PBEsol predicts that Ca$_{3}$ScCu$_{3}$Au (I4/mmm) has a V/N of 20.6 Å3/atom. optPBE-vdW predicts that Zn substituting for Ni (site 1 of 4) in ScMn3Ni8 (P3m1) (1 in 24) (remark: doubtful: it includes the strain energy of another functional's geometry) has a substitution energy of -0.07 eV. r2SCAN predicts that the (100) surface of HfMoO4 (Cmmm) (10.0 Å film) has a work function φ of 4.98 eV. HSE06 gives the (001) facet of CaLaSe$_{2}$ (I4$_{1}$/amd) (14.8 Å film) a work function φ of 2.17 eV.